First-principles data

Compound & Symmetry & Method & Result \\
\hline
Nb$_2$Cr$_4$C$_3$ & P4/nmm, tetragonal & DFT (r2SCAN) & crystal density 6.73 g cm⁻³; energy relative to the most stable decomposition products 52 meV per atom; crystal binding energy relative to isolated atoms 5.75 eV/atom; total density of states (TDOS) at E$_F$ 0.19 per eV per atom \\
YFeAsO6 & Pna21 & r2SCAN+U+rVV10 & crystal density 5.52 g cm⁻³; energy relative to the most stable decomposition products 172 meV per atom \\